First-principles data

When the reaction MoO2Cl2 → MoO2Cl* + Cl* at a full inhibitor layer of (dimethylamino)dimethyl(3,3,3-trifluoropropyl)silane (bound by SiMe2(C2H4CF3)(NMe2) → SiC7H15NF3* + ½ H2; 2.0 per nm²), less one molecule per cell, on clean Mo(110) (1.54 nm² supercell) is calculated with optB88-vdW//r2SCAN+rVV10 (remark: not checked against measurements), the reaction energy (from the separated reactants to the adsorbed products) is -4.87 eV.
We ran transition-state theory on rev-vdW-DF2//r2SCAN+rVV10 on the reaction O-[C3H9Si]* + Ir(MeCp)(chd) → O-Ir(chd)* + [C3H9Si]MeCp (Ir(MeCp)(chd) = (1,3-cyclohexadiene)(methylcyclopentadienyl)iridium) at a full inhibitor layer of (dimethylamino)trimethylsilane (bound by SiMe3(NMe2) + H* → SiC3H9* + C2H7N; 2.8 per nm²), less one molecule per cell, on amorphous SiO2 with 4.1 OH/nm² (1.45 nm² periodic slab, gas held at 10 Pa) (remark: not checked against measurements; from a constrained structure, not a true saddle; one patch of a glass that a learned potential made; the final products' energy is unknown; the slab has a lower form; with estimated vibrations) and found that its log10 of the net rate per site in s⁻¹, ignoring competing reactions (150 °C) is -35.5, its log10 of the net rate per site in s⁻¹, ignoring competing reactions (250 °C) is -29.1 and its log10 of the net rate per site in s⁻¹, ignoring competing reactions (350 °C) is -24.7.
When the reaction OH* + Hhfac → hfac* + H2O (Hhfac = hexafluoroacetylacetone (enol)) on amorphous HfO2 with 6.7 OH/nm² (1.19 nm² periodic slab, gas held at 10 Pa) is calculated with transition-state theory on r2SCAN+rVV10 (remark: this method missed its lab check on sticking probabilities; one patch of a glass that a learned potential made; other bonds change too), the log10 of the net rate per site in s⁻¹, ignoring competing reactions (350 °C) is 4.0 and the log10 of the net rate per site in s⁻¹, ignoring competing reactions (450 °C) is 3.8.
We ran ωB97M-V//r2SCAN+rVV10 on the reaction [C4H9S]* + Zr(NMe2)4 → NMe2* + [C4H9S]Zr(NMe2)3 (Zr(NMe2)4 = tetrakis(dimethylamido)zirconium) at a full inhibitor layer of butanethiol (bound by BuSH + OH* → C4H9S* + H2O; 3.0 per nm²) on hydroxylated m-ZrO2(-111) with 4.5 bridging OH/nm² (1.33 nm² supercell) (remark: not checked against measurements) and found that its reaction energy (from the separated reactants to the separated products) is 0.84 eV.
We ran transition-state theory on optB88-vdW//r2SCAN+rVV10 on the reaction Co(CO)3(NO) → Co(CO)3* + NO* at a full inhibitor layer of aniline (bound by aniline → C6H6N* + ½ H2; 5.4 per nm²) on clean Cu(111) (1.48 nm² periodic slab, gas held at 10 Pa) (remark: not checked against measurements; a structure isn't fully relaxed; a surface atom is drawn up, over an unknown barrier; from a constrained structure, not a true saddle; with estimated vibrations) and found that its log10 of the rate constant of the reaction from the adsorbed state in s⁻¹ (250 °C) is -39.6.
We ran r2SCAN+rVV10 on bis(ethylcyclopentadienyl)ruthenium adsorbed on a full inhibitor layer of 1,2-ethanedithiol (bound by ethanedithiol + NH2* → C2H5S2* + NH3; 3.4 per nm²), less one molecule per cell, on a-Si3N4 with 4.3 NH2/nm² and 4.3 NH/nm² (1.16 nm² supercell) (remark: not checked against measurements; one patch of a glass that a learned potential made; the reference layer relaxed to a lower form; the slab has a lower form) and found that its molecular adsorption energy (negative if bound) is -0.83 eV.
When bis(acetylacetonato)dicarbonylruthenium adsorbed on amorphous TiO2 with 4.1 OH/nm² (1.46 nm² supercell) is calculated with transition-state theory on optB88-vdW//r2SCAN+rVV10 (remark: not checked against measurements; a lower, reacted state exists; one patch of a glass that a learned potential made), the Arrhenius activation energy of molecular desorption (250 °C) is 1.34 eV, the log10 of the rate constant of molecular desorption in s⁻¹ (150 °C) is 4.4, the log10 of the rate constant of molecular desorption in s⁻¹ (250 °C) is 7.4, the log10 of the rate constant of molecular desorption in s⁻¹ (350 °C) is 9.5 and the log10 of the rate constant of molecular desorption in s⁻¹ (450 °C) is 11.0.
We ran transition-state theory on HSE06-D3(BJ)//r2SCAN+rVV10 on the reaction [C5H4N]H* + Ru(EtCp)2 → [C5H4N]Ru(EtCp)* + EtCpH (Ru(EtCp)2 = bis(ethylcyclopentadienyl)ruthenium) at a full inhibitor layer of pyridine (bound by pyridine → C5H4N* + H*; 2.0 per nm²), less one molecule per cell, on amorphous MoO3, OH coverage 4.1 nm⁻² (native MoOx model) (1.46 nm² periodic slab, gas held at 10 Pa) (remark: not checked against measurements; a structure isn't fully relaxed; from a constrained structure, not a true saddle; one patch of a glass that a learned potential made; the separated products may be too high; with estimated vibrations) and found that its log10 of the net rate per site in s⁻¹, ignoring competing reactions (150 °C) is -32.3, its log10 of the net rate per site in s⁻¹, ignoring competing reactions (250 °C) is -26.3 and its log10 of the net rate per site in s⁻¹, ignoring competing reactions (350 °C) is -22.3.
We ran transition-state theory on rev-vdW-DF2//r2SCAN+rVV10 on the reaction Ru(tmm)(CO)3 → Ru(tmm)(CO)2* + CO* (Ru(tmm)(CO)3 = tricarbonyl(trimethylenemethane)ruthenium) at a full inhibitor layer of diethyl sulfide (bound by Et2S → C2H5S* + C2H5*; 2.5 per nm²) on bare Ru(0001) (1.57 nm² cell, gas at 10 Pa) (remark: not checked against measurements; from a constrained structure, not a true saddle; the inhibitors move aside, over an unknown barrier; the top may be a constrained point on the way into the layer; with estimated vibrations) and found that its log10 of the net rate per site in s⁻¹, ignoring competing reactions (150 °C) is -9.5, its log10 of the net rate per site in s⁻¹, ignoring competing reactions (250 °C) is -7.9 and its log10 of the net rate per site in s⁻¹, ignoring competing reactions (350 °C) is -6.7.
When MoCl5 adsorbed on a full inhibitor layer of butylsilane (bound by SiH3(nBu) → SiC4H11* + ½ H2; 4.7 per nm²) on clean W(110) (1.48 nm² periodic slab, gas held at 10 Pa) is calculated with transition-state theory on r2SCAN+rVV10 (remark: not checked against measurements; the adsorbed precursor is ionized, so this holds only at about one per cell; with estimated vibrations), the log10 of the equilibrium fractional coverage by the intact molecule, ignoring reactions (400 °C) is -4.2.
We ran transition-state theory on r2SCAN+rVV10 on the reaction C2H5O* + H2O → EtOH + OH* at a full inhibitor layer of ethanol (bound by EtOH → C2H5O* + H*; 5.1 per nm²) on bare C54-TiSi2(001) (1.57 nm² cell, gas at 10 Pa) (remark: this method missed its lab check on layers' densities and losses; a barrierless path may exist; other bonds change too; the loss may only thin the layer; the reference surface relaxed to a lower form; the saddle may be that of another motion; the slab has a lower form; the surface rearranged as it relaxed) and found that its log10 of the net rate per site in s⁻¹, ignoring competing reactions (150 °C) is -0.4, its log10 of the net rate per site in s⁻¹, ignoring competing reactions (250 °C) is 0.6, its log10 of the net rate per site in s⁻¹, ignoring competing reactions (350 °C) is 1.2 and its log10 of the net rate per site in s⁻¹, ignoring competing reactions (450 °C) is 1.6.
We ran HSE06-D3(BJ)//r2SCAN+rVV10 on the reaction Si-H* + Ru(tmm)(CO)3 → Si-Ru(CO)3(tmm·H)* (Ru(tmm)(CO)3 = tricarbonyl(trimethylenemethane)ruthenium) at a full inhibitor layer of (dimethylamino)trimethylsilane (bound by SiMe3(NMe2) + H* → SiC3H9* + C2H7N; 3.4 per nm²), less one molecule per cell, on OH/H-terminated Si(100)-(2×1) (one of each per dimer, all OH on the same side of the dimer row) (1.18 nm² supercell) (remark: not checked against measurements) and found that its transition-state energy (relative to the separated reactants) is 2.30 eV, its activation barrier (from the adsorbed state) is 3.09 eV, its shift of the transition-state energy by the inhibitor (inhibited less uninhibited surface, each at its best site) is 1.22 eV and its reaction energy (from the separated reactants to the adsorbed products) is 0.79 eV.